{"compound": "Tl4Te3", "space_group": "I-43d", "method": "DFT (PBEsol)", "fully quasi-harmonic average linear thermal expansivity at 300 K using the PBEsol functional [ppm/°C]": 36.9, "degree of compensation of positive thermal expansion by NTE modes at T = 300 K, calculated with PBEsol [%]": 0.0, "(∂T/∂P)_S at 300 K from PBEsol [K/GPa]": 18.5}
{"compound": "CaHg3", "space_group": "Pm-3m, cubic", "method": "DFT (PBEsol)", "fully quasi-harmonic average linear thermal expansivity at 300 K using the PBEsol functional [ppm/°C]": 48.5, "degree of compensation of positive thermal expansion by NTE modes at T = 300 K, calculated with PBEsol [%]": 0.0, "(∂T/∂P)_S at 300 K from PBEsol [K/GPa]": 16.5}
{"compound": "La3TiBi5", "space_group": "P6_3/mcm, hexagonal", "method": "DFT (PBEsol)", "fully quasi-harmonic average linear thermal expansivity at 300 K using the PBEsol functional [ppm/°C]": 15.5, "degree of compensation of positive thermal expansion by NTE modes at T = 300 K, calculated with PBEsol [%]": 0.0, "mean linear CTE mismatch vs 21 × 10⁻⁶/K at 300 K (PBEsol) [ppm/°C]": 6.8}
{"compound": "Zr3C2", "space_group": "C2/c, monoclinic", "method": "DFT (PBEsol)", "fully quasi-harmonic average linear thermal expansivity at 300 K using the PBEsol functional [ppm/°C]": 5.1, "degree of compensation of positive thermal expansion by NTE modes at T = 300 K, calculated with PBEsol [%]": 0.0}
{"compound": "CuAu-type MgIn", "method": "PBEsol, fully quasi-harmonic", "fully quasi-harmonic average linear thermal expansivity at 300 K using the PBEsol functional [ppm/°C]": 31.1}
{"compound": "HoHf3TaC5", "space_group": "R3m, rhombohedral", "method": "PBEsol, fully quasi-harmonic", "fully quasi-harmonic average linear thermal expansivity at 300 K using the PBEsol functional [ppm/°C]": 6.4}
{"compound": "TbRu2CP", "space_group": "Cmcm", "method": "DFT (PBEsol)", "fully quasi-harmonic average linear thermal expansivity at 300 K using the PBEsol functional [ppm/°C]": 7.0, "absolute value of the mean linear thermal expansion coefficient at 300 K (PBEsol) [ppm/°C]": 6.7}
{"compound": "PaRe2", "space_group": "I4_1/amd, tetragonal", "method": "PBEsol, fully quasi-harmonic", "fully quasi-harmonic average linear thermal expansivity at 300 K using the PBEsol functional [ppm/°C]": 4.7}
{"compound": "ordered Sr0.5Ca0.5Tl8", "space_group": "P4/mmm, tetragonal", "method": "DFT (PBEsol)", "fully quasi-harmonic average linear thermal expansivity at 300 K using the PBEsol functional [ppm/°C]": 41.8, "degree of compensation of positive thermal expansion by NTE modes at T = 300 K, calculated with PBEsol [%]": 0.0, "(∂T/∂P)_S at 300 K from PBEsol [K/GPa]": 18.5}
{"compound": "Li3Tl2Pb", "space_group": "P-3m1, trigonal", "method": "DFT (PBEsol)", "fully quasi-harmonic average linear thermal expansivity at 300 K using the PBEsol functional [ppm/°C]": 43.1, "degree of compensation of positive thermal expansion by NTE modes at T = 300 K, calculated with PBEsol [%]": 0.0, "(∂T/∂P)_S at 300 K from PBEsol [K/GPa]": 16.0}
{"compound": "FeB-type ThSi", "method": "PBEsol, fully quasi-harmonic", "fully quasi-harmonic average linear thermal expansivity at 300 K using the PBEsol functional [ppm/°C]": 8.2}
{"compound": "Na2Sm3Hg2Tl2", "space_group": "I4/mmm, tetragonal", "method": "DFT (PBEsol)", "fully quasi-harmonic average linear thermal expansivity at 300 K using the PBEsol functional [ppm/°C]": 27.8, "degree of compensation of positive thermal expansion by NTE modes at T = 300 K, calculated with PBEsol [%]": 4, "(∂T/∂P)_S at 300 K from PBEsol [K/GPa]": 13.1}
{"compound": "CsPaO3", "space_group": "Pm-3m, cubic", "method": "PBEsol, fully quasi-harmonic", "fully quasi-harmonic average linear thermal expansivity at 300 K using the PBEsol functional [ppm/°C]": 7.7}
{"compound": "Cr2AlC MAX phase", "space_group": "P63/mmc", "method": "DFT (PBEsol)", "fully quasi-harmonic average linear thermal expansivity at 300 K using the PBEsol functional [ppm/°C]": 7.6, "degree of compensation of positive thermal expansion by NTE modes at T = 300 K, calculated with PBEsol [%]": 0.0, "measured": "linear thermal expansion coefficient = 12.8 10⁻⁶/K (211 MAX phase, polycrystal, dilatometry)"}
{"compound": "TaNbSn", "space_group": "Cmcm", "method": "DFT (PBEsol)", "fully quasi-harmonic average linear thermal expansivity at 300 K using the PBEsol functional [ppm/°C]": 7.4, "degree of compensation of positive thermal expansion by NTE modes at T = 300 K, calculated with PBEsol [%]": 0.0}
{"compound": "Th3GeC", "space_group": "Cmcm", "method": "PBEsol, fully quasi-harmonic", "fully quasi-harmonic average linear thermal expansivity at 300 K using the PBEsol functional [ppm/°C]": 8.3}